DFT results

## wz-Al0.75Sc0.25N:Mg,Zr with 4.17% Mg and 4.17% Zr as percentages of all cation sites, unstressed, one Al32Sc12Zr2Mg2N48 SQS, uniform polarity inversion across the flat-layer hexagonal state
DFT (PBEsol) results
remark: not checked against measurements
energy barrier for polarization reversal: 60.2 meV per formula unit
energy of the polarization-reversed state with respect to the starting state, for a fixed dopant arrangement: 10.5 meV per formula unit
ferroelectric polarization Ps along c, half of the total reversal 2P_s: 109.4 μC/cm²

## ZrCl4 adsorbed on hydroxylated α-Al2O3(1-102), with 4.1 terminal OH and 4.1 bridging OH per nm², coverage 0.82 per nm², intact
HSE06-D3//r²SCAN+rVV10 results
remark: not checked against measurements; a bond of the surface opens
Ead (negative values indicate attraction to the surface): -3.76 eV

## Si vacancy with added H near the interface of SiO2 on 4H-SiC(11-20), 2.3 Å on the 4H-SiC side of interface 1
HSE06 hybrid DFT results
remark: one site in one model; the passivant doesn't stay bonded at the defect; the defect moves or rebonds away from this site; its rebonding leaves an atom further out short of a bond; its depth differs with its charge
net spin polarization N↑ − N↓ in charge state 0: 1 Bohr magnetons
distance from the H atom to its nearest bonded neighbor, O, in the 0 charge state: 0.971 angstrom
Q(H) from IAO analysis, charge state 0: 0.39 e
Hirshfeld spin population of the most spin-polarized atom, C, charge state 0: 0.46 Bohr magnetons

## decomposition (CH3)2NNH2* → N(CH3)2* + NH2* at 1.9 (Cp) nm⁻² precoverage on Ir(111), lateral cell area: 1.61 nm²
r²SCAN+rVV10//rev-vdW-DF2 results
remark: the same calculation in rev-vdW-DF2 missed its lab check on clean surfaces' barriers; the layer has a lower arrangement that the search missed; any barrier to entering the layer is left out
transition-state level on the energy profile, with the gas-phase reactant as zero: -1.36 eV

## B1 magnesium monoxide, boron-on-magnesium substitution complexed with hydrogen in an interstitial position, charge +1, spin 1/2, about Cs symmetry, nucleus: Mg with 6 O at 2.03 to 2.12 Å and 1 B at 2.52 Å, 2.52 Å from the atom with the most spin, mean of 2 alike
HSE06 hybrid DFT results
remark: this charge is never the stable one; the isotropic part lacks core polarization
²⁵Mg A-tensor eigenvalue closest to zero: -1.56 MHz
²⁵Mg principal hyperfine coupling constant of intermediate magnitude: -1.59 MHz
²⁵Mg HFC principal component Aii (largest in magnitude): -2.00 MHz

## a-In–Ga–Zn–O with cation ratio In:Ga:Zn = 5:1:3, In atom (with a share of the trapped electrons; neighbours O at 2.17, 2.20, 2.34, 2.41 and 2.56 Å; nearest metal In at 3.03 Å; 1.94 Å from the defect) at an O vacancy (charge 0; the missing O was bonded to 2 In, 1 Ga and 1 Zn; nearest metals In at 1.7 Å, In at 1.9 Å, Zn at 2.6 Å, Ga at 3.2 Å and Ga at 3.3 Å)
r2SCAN meta-GGA results
remark: such values missed their lab check, which had only other elements; a learned potential made the glass
¹¹⁵In quadrupole coupling C_Q (eQV_zz/h): -190 MHz
quadrupole asymmetry parameter η: 0.67

## the reaction CH2CHCH* + O* → CHCHCH* + OH* on Rh(100)
RPBE//rev-vdW-DF2 results
remark: a lower path, on which other bonds change too, may exist
Ea relative to separately adsorbed reactants: 1.33 eV

## baddeleyite-type hafnium(IV) oxide, indium-on-hafnium substitution complexed with an indium-on-hafnium substitution, ground-state structure at each charge state q
r2SCAN meta-GGA results
remark: the pair may not be bound; not checked against measurements
lowest principal elastic dipole moment at charge -2 and EF = Ev (positive sign: defect expands the lattice): 7.0 eV
median eigenvalue of Pij for q = -2 and EF = Ev (positive = lattice expansion): 7.4 eV
largest principal value of the elastic dipole tensor in charge state -2 with the Fermi level at the VBM (positive for lattice expansion): 16.6 eV

## YF3(010), reaction Y* + 3 F* + 2 HCOOH(g) → Y vacancy + YF(HCOO)2(g) + 2 HF(g) at a top Y atom (originally bonded to 8 F), 1.66 nm² cell
ωB97M-V//r²SCAN+rVV10 results
remark: r2SCAN+rVV10 missed its lab check on which materials etch
overall reaction energy, normalized per atom removed: 6.03 eV

## RhSi (rhodium monosilicide) (Pnma), unsupported nanowire of diameter 0.84 nm with its axis along [001], made, periodic Rh13Si13 cell of 26 atoms, current parallel to the wire, at 300 K
PBEsol + non-self-consistent spin-orbit coupling on rescaled r²SCAN geometries results
remark: not checked against measurements; partly reconstructed from the ideal cut
ballistic conductance at -0.2 eV relative to the Fermi level: 2.47 G₀
ballistic conductance at -0.1 eV relative to the Fermi level: 2.92 G₀
ballistic conductance at +0.1 eV relative to the Fermi level: 2.22 G₀
ballistic conductance at +0.2 eV relative to the Fermi level: 1.28 G₀

## amorphous Ga2O3 (a-Ga2O3), O atom (bonded to 3 Ga; 3.13 Å from the defect) at an O vacancy holding two H (charge 0; as two H on metals; the missing O was bonded to 3 Ga; nearest metals Ga at 1.6 Å, Ga at 2.0 Å, Ga at 2.1 Å, Ga at 3.0 Å and Ga at 3.6 Å)
HSE06 on r²SCAN geometries results
remark: such values missed their lab check; a learned potential made the glass
nuclear quadrupole coupling constant C_Q of ¹⁷O: 5.34 MHz

## Mo-site Re next to a Te-site O in an unsupported 2H-MoTe2 monolayer
r²SCAN+rVV10 results
remark: not checked against measurements
complex binding energy (positive = bound) for neutral defects: -0.06 eV

## (111)-twinned MnP-type NiSi with Si replaced by C at the twin boundary, number of solute atoms per unit GB area = 2.63 nm⁻²
r2SCAN meta-GGA results
shortest carbon-silicon distance: 1.88 angstrom
shortest carbon-nickel distance: 2.01 angstrom
net Bader charge of the C solute atom: -1.38 e
GB expansion along the plane normal, referenced to the clean GB: -0.22 angstrom

## a-In–Ga–Zn–O with cation ratio In:Ga:Zn = 3:2:1, Ga atom (bonded to 4 O; 3.24 Å from the defect) at an O vacancy (charge 0; the missing O was bonded to 1 In, 1 Ga and 1 Zn; nearest metals Zn at 1.6 Å, Ga at 1.6 Å, In at 2.2 Å, Ga at 3.2 Å and Ga at 3.7 Å)
LAK on r²SCAN geometries results
remark: such values missed their lab check; a learned potential made the glass; the sign means little, as η is near 1
nuclear quadrupole coupling constant C_Q of ⁷¹Ga: 20.0 MHz

## amorphous In-Ga-Zn oxide (In:Ga:Zn = 2:1:3), O atom (bonded to 2 In and 2 Zn; 2.61 Å from the defect) at an O vacancy holding two H (charge +2; as one H on metal and a hydroxyl; the missing O was bonded to 3 In and 1 Zn; nearest metals In at 2.1 Å, In at 2.1 Å, Zn at 2.5 Å, In at 2.6 Å and Zn at 3.2 Å)
HSE06 on r²SCAN geometries results
remark: such values missed their lab check; a learned potential made the glass
nuclear quadrupole coupling constant C_Q of ¹⁷O: -3.31 MHz

## CuAl2 (copper dialuminide) (I4/mcm), freestanding 0.75 nm (101) film, 12 atomic layers thick, terminated on each side by Al 0.34 Å above the next Cu plane before relaxation, ordered top-side Cl adsorption at 4.3×10¹⁴ atoms/cm², [1-1-1] transport at 300 K
r2SCAN meta-GGA results
remark: not checked against measurements
ballistic conductance normalised to width: 5.48 G₀/nm
area-specific ballistic conductance G_bal/A: 0.567 ×10¹⁵ S/m²
Sharvin conductance per unit area relative to the bulk value: 0.593
conductivity normalised by its bulk value at the same constant τ: 0.287
ballistic conductance ratio G/G_clean (same crystallographic direction): 0.879

## amorphous InZnO_x (In/Zn = 1/2), O atom (bonded to 2 In and 2 Zn; 3.55 Å from the defect) at interstitial H (charge -1; as a hydroxyl; nearest metals Zn at 2.5 Å, In at 2.8 Å, Zn at 2.9 Å, Zn at 3.1 Å and In at 3.1 Å)
HSE06 on r²SCAN geometries results
remark: such values missed their lab check; a learned potential made the glass; it may ionize in a larger cell; metals trap two of the electrons, and in HSE06 such forms are almost never as stable as charge +1
nuclear quadrupole coupling constant C_Q of ¹⁷O: -2.55 MHz

## AlP (F-43m) with S on 6.25% of the P sites (1.5×10²¹ cm⁻³), periodic array of neutral dopants, at the undoped r2SCAN lattice, no spin-orbit coupling
TASK on r²SCAN geometries results
remark: not checked against measurements
change in energy on doping of the lowest level arising from the conduction band edge splitting: -0.274 eV
fraction of conduction-band-edge spectral weight in the lowest of the split levels: 33 %
conduction band edge shift ΔEc on doping (second-lowest split level): -0.047 eV
spectral weight carried by the second-lowest level arising from the conduction-band-edge splitting: 67 %

## a Ga dangling bond (backed by three N) with added Cl near the interface of Si3N4 on the polar faces of Al0.25Ga0.75N, 0.6 Å into the Al0.25Ga0.75N from interface 1, the metal face, (0001), of Al0.25Ga0.75N against Si3N4
HSE06 hybrid DFT results
remark: one site in one model; the site was built around H, so may be tight; a lower structure may be missing; the passivant also bonds to other atoms; not checked against measurements
chlorine binding energy (positive when bound, relative to the free atom) for a charge-conserving reaction at q = 0: 3.46 eV
binding energy relative to an isolated Cl atom with the Fermi level at midgap of Al0.25Ga0.75N (positive = bound): 2.43 eV

## amorphous SiO2 with 4.1 F per nm², intact adsorbed (3-aminopropyl)triethoxysilane, coverage 0.69 per nm²
r²SCAN on r²SCAN+rVV10 geometries results
remark: one small patch, and a learned potential made the glass; the surface is metastable, as it has a lower form
adsorbate-induced VL shift vs. the surface before adsorption: -0.98 eV

## an O vacancy near the interface of HfO2 on In-terminated InP(001), 2.1 Å into the amorphous HfO2 from interface 1, the upper cation-terminated (001) face of InP against HfO2, at a site bonded to 3 Hf
HSE06 hybrid DFT results
remark: one site in one model
net spin polarization N↑ − N↓ in charge state +1: 1 Bohr magnetons
shortest Hf–Hf internuclear distance across the vacancy with defect charge q = +1: 3.52 angstrom
Hirshfeld spin population of the most spin-polarized atom, In, charge state +1: 0.28 Bohr magnetons

## the reaction Si2H6* → SiH3SiH2* + H* on Ni-terminated δ-Ni2Si(100) (axes b < a < c) precovered with 13.4 Si per nm², 1.05 nm² cell
harmonic transition-state theory on optB88-vdW//rev-vdW-DF2 results
remark: the same calculation in rev-vdW-DF2 missed its lab check on clean surfaces' barriers; the surface itself rearranges
lg(k_fwd/s⁻¹) at 200 °C: 5.8
lg(k_fwd/s⁻¹) at 300 °C: 6.8
lg(k_fwd/s⁻¹) at 400 °C: 7.6
log10 kb (s⁻¹ per site, unit coverages) at 300 °C: -3.3
log₁₀ of the surface reaction probability per collision from the gas phase at 300 °C: -3.9

## w-aluminium nitride, oxygen-on-nitrogen substitution, N↑ − N↓ equivalent to 0 μB at q = +1 and 1 μB at q = 0
r2SCAN meta-GGA results
remark: one charge is never the lowest (negative U); this method missed its lab check
(+1/0) defect level above the top of the valence band: 4.70 eV
donor ionization energy (+1/0): 0.21 eV

## CH3OH(a) → CH2OH(a) + H(a) on the Ru(0001) surface with a preadsorbed oxygen density of 5.9 atoms/nm², lateral cell area: 1.02 nm²
optB88-vdW//rev-vdW-DF2 results
remark: the same calculation in rev-vdW-DF2 missed its lab check on clean surfaces' barriers; the barrier may be too high, as the path starts above the reactants' lowest state; any barrier to entering the layer is left out
transition-state level on the energy profile, with the gas-phase reactant as zero: 0.08 eV

## a bilayer of WSSe (S-W-Se from the bottom) on WSSe (Se-W-S from the bottom) in AbA AbA stacking, at +4% biaxial strain, sites lettered from the bottom, anions in capitals
r²SCAN+rVV10 results
remark: not checked against measurements
total energy minus that of the AbA BcB stacking sequence: 81.43 meV per unit cell
spacing of the atomic planes bounding the van der Waals gap: 3.714 angstrom

## Pd (Fm-3m), in tension along [100], other stresses relaxed
r2SCAN meta-GGA results
remark: a lower, probably false magnetic state was set aside; past the first instability in r2SCAN
transverse strain ε_[010] under an applied tensile strain of 7.5%: -2.8 %
transverse strain ε_[010] under an applied tensile strain of 10%: -3.5 %
transverse strain ε_[010] under an applied tensile strain of 12.5%: -4.1 %
transverse strain ε_[010] under an applied tensile strain of 15%: -4.6 %
transverse strain ε_[010] under an applied tensile strain of 17.5%: -5.0 %
transverse strain ε_[010] under an applied tensile strain of 20%: -5.3 %

## Ge at the coincidence interface of Mo(110) with bcc Ta(110), one solute atom per 0.63 nm², matched at 9:8 surface cells, rotated by 19.5°, Ta strained by 1.1% and 1.1%
RPBE results
remark: the same calculation in r2SCAN missed its lab check; an idealized interface, with no sites tried inside the Ta; an atom of the conductor has entered the other material
Rice-Wang change in work of separation per solute atom, solute on the Ta fracture surface (negative if embrittling): -1.16 eV

## the aqueous equilibrium [Ti(H2O)6]³⁺ + C6H5O7³⁻ ⇌ [Ti(C6H6O7)(OH)(H2O)2] + 3 H2O, ligand, in any protonation state: citrate
PBE0-D3(BJ)/SMD//B3LYP-D4 with 12 explicit outer waters results
remark: the same calculation in ωB97M-V/SMD missed its lab check; the method's mean absolute error on like measurements is 3.3 log units
lg K for complex formation at 25 °C: 17.9

## HfB2 (P6/mmm), dissolved Fe, rich limits set by the pure elements or spontaneous vacancies, ignoring other compounds
RPBE on r²SCAN geometries results
remark: the same calculation in r2SCAN missed its lab check; may not be converged with the cell's size; this route is in doubt
equilibrium activation energy Q for diffusion via Hf vacancies in the Hf-rich limit, measured from its lowest-energy site: 10.36 eV
equilibrium activation energy for diffusion by the Hf vacancy mechanism, relative to its most stable site (B-rich limit): 6.23 eV

## H interstitial near the Al2SiO5/GaN(0001) interface, 5.0 Å into amorphous Al2SiO5 from interface 1, Ga face (0001) of GaN against Al2SiO5, bonded to 1 O at charge +1 and to 1 Si at charge -1
r2SCAN meta-GGA results
remark: one site in one model; one charge is only metastable; the same calculation in HSE06 missed its lab check
ε(+1/-1) − E_VBM, GaN: 2.58 eV

## h-boron nitride (P63/mmc), nitrogen vacancy, N↑ − N↓ equivalent to 0 μB at q = +1 and 1 μB at q = 0
HSE06 hybrid DFT results
remark: such barriers missed their lab check, and real ones can be far lower
classical hole capture barrier at charge 0 from the configuration coordinate diagram: 2.06 eV
non-radiative hole-capture barrier by Marcus theory, starting from charge state 0: 2.40 eV

## ZrO2(-111) (monoclinic, clean surface), ordered monolayer of the carboxylic acid C8H8O2 (R-COOH → RCOO* + H*, R = benzyl, H* on a surface anion), 2.25 molecules/nm², 1 per cell
BEEF-vdW on rev-vdW-DF2 geometries results
remark: not checked against measurements
ΔE_rxn per molecule (vs uncoated surface + gas, negative if favourable): -2.35 eV